Computed values

AgInS4Sn2 (C2/m, #12) was studied in derived from perturbation theory for the dielectric response (r²SCAN), where its highest principal index of refraction equals 3.44 and its average In BEC equals 4.11 e.
CrS2 (C2/m, #12) was studied in r²SCAN+rVV10, where its total magnetic moment per atom equals 0.0 μ_B/atom.
Ca2Cd3 (P4/mbm) (wavelength: 633, thickness: 10) was studied in PBE, for the best-conducting or the mean polarisation, where its first plasmon energy E_p (best-conducting or mean polarisation) equals 8.05 eV.
BiS2Tl (R-3m, #166) was studied in r2SCAN meta-GGA, where its frequency of the lowest-lying optical mode equals 39 cm⁻¹, its wavenumber of the lowest infrared-active vibration equals 39 cm⁻¹ and its negative-permittivity bandwidth in the 30–330 cm⁻¹ range equals 73 cm⁻¹.